Calculated properties

## RhNiCu3Al5 (space group P4mm, No. 99), +1% biaxial strain in the (100) plane
HSEsol results
theoretical band gap: 0.00 eV

## Cd4HgSTe4 (space group R3m)
HSE results
theoretical band gap: 0.72 eV

## C7H8O (space group P21, No. 4)
r²SCAN+D3(BJ) results
theoretical band gap: 4.13 eV

## MnAgIn2Te4 (space group I-42m, No. 121), +3% biaxial strain in the (001) plane, other dimensions held
HSE results
theoretical band gap: 0.00 eV